Simulation summary

## tetragonal Mg2Y3In (110) (P4/mmm), 8.0 Å thick
DFT-r2SCAN results
specific surface energy: 1.04 J/m²

## rhombohedral WSiC2 (11-20) (R3m), 7.7 Å thick
PET-OMat-S (machine-learned potential) results
specific surface energy: 1.93 J/m²

## rhombohedral SrIn2SnO6 (11-20) (R-3), 8.3 Å thick
DFT-r2SCAN results
specific surface energy: 1.14 J/m²

## monoclinic Tl2PdHgCl6 (010) (C2/m), 10.2 Å thick
rSCAN results
remark: doubtful: it includes the strain energy of another functional's geometry
specific surface energy: 0.18 J/m²

## hexagonal Y6RuSb2 (10-10) (P-62m), 14.1 Å thick
DFT-PBEsol results
specific surface energy: 0.96 J/m²

## monoclinic TiTa2Se4 (010) (C2/m), 8.5 Å thick
DFT-r2SCAN results
specific surface energy: 1.04 J/m²

## monoclinic SrV3O8 (110) (C2/m), 9.3 Å thick
DFT-PBEsol results
specific surface energy: 0.96 J/m²

## monoclinic YMoN3 (110) (P2_1/m), 6.0 Å thick
DFT (LDA) results
remark: doubtful: it includes the strain energy of another functional's geometry
specific surface energy: 1.15 J/m²

## Mg2PdSn2 (I41/amd), (001) surface, 9.8 Å film
vdW-DF2 results
remark: doubtful: it includes the strain energy of another functional's geometry
specific surface energy: 0.30 J/m²

## CuZnOS (P3m1), (11-20) surface, 8.3 Å film
DFT-PBEsol results
specific surface energy: 0.58 J/m²

## monoclinic Pd4AuSn (100) (C2/m), 8.4 Å thick
r2SCAN+SOC results
remark: doubtful: it includes the strain energy of another functional's geometry
specific surface energy: 1.48 J/m²

## BaSrPt (P3m1), (11-20) surface, 4.4 Å film
DFT-PBEsol results
remark: doubtful: this method may have relaxed the cell to another structure than the given one
specific surface energy: 0.57 J/m²

## tetragonal NpPd2Ge2 (100) (I4/mmm), 8.2 Å thick
PBEsol+SOC results
specific surface energy: 1.52 J/m²

## monoclinic La4RuAu (010) (C2/c), 12.7 Å thick
r2SCAN+SOC results
remark: doubtful: it includes the strain energy of another functional's geometry
specific surface energy: 0.62 J/m²

## trigonal Ti3Co2Cu (11-20) (P-3m1), 8.4 Å thick
DFT-r2SCAN results
remark: doubtful
specific surface energy: 2.10 J/m²

## triclinic CoPt4Cu5 (001) (P-1), 11.3 Å thick
vdW-DF-C09 results
remark: doubtful: it includes the strain energy of another functional's geometry
specific surface energy: 2.48 J/m²

## orthorhombic Y2ZrCo2 (100) (Immm), 3.8 Å thick
DFT-r2SCAN results
specific surface energy: 1.34 J/m²

## cubic ZrRhCuIn (110) (F-43m), 6.8 Å thick
DFT-PBEsol results
specific surface energy: 1.61 J/m²

## orthorhombic Ta3O7F (010) (Cmmm), 5.3 Å thick
HISS results
remark: doubtful: it includes the strain energy of another functional's geometry
specific surface energy: 1.61 J/m²

## Hf2ZrTiN4 (P3m1), (11-20) surface, 7.7 Å film
SOGGA results
remark: doubtful: it includes the strain energy of another functional's geometry
specific surface energy: 2.88 J/m²

## SrPuO4 (R-3m), (11-20) surface, 5.8 Å film
DFT-r2SCAN results
remark: doubtful: it includes the strain energy of another functional's geometry
specific surface energy: 0.68 J/m²

## tetragonal TaMo (110) (P4mm), 4.5 Å thick
PET-MAD-S 1.6 (machine-learned potential) results
specific surface energy: 2.83 J/m²

## tetragonal Mn3Ni (100) (I4/mmm), 8.7 Å thick
PET-OMat-S (machine-learned potential) results
specific surface energy: 2.40 J/m²

## Zr5Mo (P4/mmm), (110) surface, 9.3 Å film
DFT-PBEsol results
specific surface energy: 1.67 J/m²